Simulation summary

r2SCAN+SOC predicts that Fr2LuAgI3Br3 (Fmm2) has an effective mass of electrons of 0.27 m₀.
r2SCAN gives Sr₅Bi₂O₂ (strontium bismuth oxide) (P4/mmm) an effective mass of electrons of 0.22 m₀.
r2SCAN predicts that Cd₄Hg₂S₃Se₂Te (C2) has an effective mass of electrons of 0.07 m₀.
LDA gives Mg5CdZn2O8 (P4/mmm) an effective mass of electrons of 0.30 m₀.
PBEsol gives CsKPdC2 (P3m1) an effective mass of electrons of 0.49 m₀.
HSE12 predicts that Cd₃MgSe₂Te₂ (Amm2) has an effective mass of electrons of 0.14 m₀.
r2SCAN+rVV10 gives ScAs3Se2Te4 (R3m) an effective mass of electrons of 0.13 m₀.
r2SCAN+D3(BJ) gives BrI₃O₄Y₄ (Cm) an effective mass of electrons of 1.21 m₀.
r2SCAN predicts that NaAgSe (sodium silver selenide) (F4̄3m) has an effective mass of electrons of 0.08 m₀.
LDA predicts that CrAlS₃ (chromium aluminum sulfide) (Cmc2₁) has an effective mass of electrons of 0.95 m₀.
r2SCAN+D3(BJ) gives BrF₂K (P6₃/mmc) an effective mass of electrons of 1.07 m₀.
r2SCAN gives Br₂Cd₃ClSb (Pm) an effective mass of electrons of 0.19 m₀.